compound  symmetry  functional  average Pd-site bond length (first coordination sphere) [Å]
Pd5Fe3  No. 6  GGA-PBEsol  2.760